DFT (LDA) predicts that Li₄O₆SeTe (P1) (superlattice with 2/2 periodicity) has a mean distance from Se to its 3 nearest neighbours of 1.735 Å.